DFT results

According to LDA (CP2K, on a learned potential's structure), a Σ13(134) grain boundary in Mo with O in hole 1 and O in hole 3 has a specific resistance AR of 1.200 fΩ m². At the the mean of r²SCAN and BEEF-vdW level, O* on strained Cu(111) (ε = +5.5%) shows an O chemisorption energy at 1/4 ML of -1.81 eV, an E_ads(O) from 1/4 to 1/2 ML of -0.7 eV, an energy of adsorption of additional oxygen from 1/2 up to 1 monolayer coverage of 0.71 eV, a Δφ(θ = 1/4 ML) of 1 eV and a swap energy of the two topmost layers of the oxygen-covered surface of 0.00 eV/atom. According to DFT (r2SCAN), an amorphous Ti0.62Si0.38 contact on Si (sample 2) with As at void site 1 of the film, next to 3 Ti and 3 Si atoms has a dopant-induced volume change ΔV of 10.2 Å^3, an energy retained once the dopant has been removed of -7e-05 eV and a magnitude of the residual volume change ΔV_res after dopant removal of 0.13 Å^3. At the BEEF-vdW (VASP) level, oxygen on Ti(0001), after 1.32 L of O2 at 350 K shows a differential E_ads(O) at final coverage of -5.60 eV and a mean ΔE_ads per adsorbed O atom of -5.76 eV. According to BEEF-vdW (VASP), O2 on Ta(110), with oxygen at 1/2 ML has an O2 dissociation barrier of 0.00 eV, an E_ads(O2, dissociative) of -8.17 eV and a work function prior to adsorption of O2 of 5.10 eV. According to r²SCAN (our DFT code, on VASP's structure), the C-on-Si substitution with 7 Ti and 2 Si neighbours in the film of the a-Ti0.62Si0.38-on-Si contact (site 7, sample 1) has an E_seg (bulk → site) of -0.01 eV and an electron injection barrier shift of -0.108 eV. According to r²SCAN (VASP, unrelaxed), the Se dopant occupying Si site 6 in the amorphous Ti0.50Si0.50 contact film on Si (wide sample 3, neighboring atoms: 7 Ti and 2 Si) has an E_seg (bulk → site) of -1.32 eV and an electron injection barrier shift of -0.005 eV. According to CCSD(T) at the basis limit, the insertion of SiHCl into H3Ge-OH has a binding energy of the pre-reaction complex of 77.27 kJ/mol, an insertion TS energy relative to isolated reactants of -46.21 kJ/mol and an overall reaction energy of -282.41 kJ/mol.